Computed values

adsorbed SiF on Ni–Si-terminated NiSi(010) (lattice constants ordered b < a < c) by optB88-vdW//rev-vdW-DF2 (remark: the same calculation in rev-vdW-DF2 missed its lab check) → formation energy (against HF(g), SiH4(g) and H2(g)) -2.04 eV
a-HfO$_{2}$ (6.7 OH/nm²), reaction O-[C6H11]* + Hf(NMe2)4 → O-Hf(NMe2)3* + [C6H11]NMe2 (Hf(NMe2)4 = tetrakis(dimethylamido)hafnium) at a full inhibitor layer of 3-hexyne (bound by hexyne + H* → C6H11*; 2.5 per nm²), supercell area of 1.19 nm² by optB88-vdW//r²SCAN+rVV10 (remark: not checked against measurements; one patch of a glass that a learned potential made; the separated products may be too high) → reaction energy (from the separated reactants to the separated products) -0.54 eV
Sb-doped wurtzite GaN with Sb on 33.3% of cation sites, zero pressure, one Ga$_{32}$Sb$_{16}$N$_{48}$ SQS by DFT-PBEsol (remark: not checked against measurements; functionals disagree widely) → electromechanical coupling kt² 2.1 %
CoSi$_{2}$(113), unreconstructed fluorite lattice, miscut from (111), terraces capped by a whole Si-Co-Si triple layer, second most favourable edge in PBEsol with chemical potentials halfway between their limits, 5-coordinate Si as the most undercoordinated atom, bulk stoichiometry preserved by LDA on rescaled PBEsol geometries (remark: not checked against measurements) → surface energy 2.48 J/m²
wz-AlN with Sc on 33.3% of all cation sites, added plane by plane to adjacent (0001) layers, no applied stress, Al$_{32}$Sc$_{16}$N$_{48}$ supercell, polarization reversed uniformly by way of the layered hexagonal phase by r²SCAN+rVV10 → volume per cation site (at the transition state) 22.29 Å³, c/a ratio (at the transition state) 1.312, theoretical band gap (at the transition state) 2.91 eV
Pt2CdZn [P4/mmm] by LAK (remark: not checked against measurements) → product ρλ of resistivity and mean free path (constant mean free path, along a) 12.6 ×10⁻¹⁶ Ω m², product ρλ of resistivity and mean free path (constant mean free path, along c) 9.86 ×10⁻¹⁶ Ω m², product ρλ of resistivity and mean free path (constant mean free path, averaged over directions) 11.5 ×10⁻¹⁶ Ω m²
Si$_{4}$O$_{5}$N$_{2}$ with an amorphous structure, one NO molecule, static, min.-energy site, 1 cell, d(center–nearest atom) = 2.6 Å in pristine glass, min. contact d(N···O) = 2.75 Å by r²SCAN+rVV10 (remark: a learned potential made the glass; the search can miss sites where the gas takes an electron or reacts) → Bader charge of the molecule -0.02 e, share of the free molecule's spin that stays on it 0.95, bond length in the molecule 1.161 Å, largest displacement of an atom of the glass 0.11 Å, strain energy of the glass 0.04 eV
hexagonal Ru [P6$_{3}$/mmc], decohesion at a (0001) layer of interstitial fluorine atoms, F coverage 3.95 atoms nm⁻² or 1 per 4 primitive 1×1 cells, no net cell charge, cleavage through a 2.13 Å interlayer gap by r²SCAN+rVV10 on r²SCAN geometries (remark: not checked against measurements) → change in the relaxed work of separation per F atom (its segregation energy from the crystal to the new surface, negative if it embrittles) -5.93 eV, relative change in the relaxed work of separation (from the pure crystal's) -57.5 %, relaxed work of separation (both faces together) 2.78 J/m²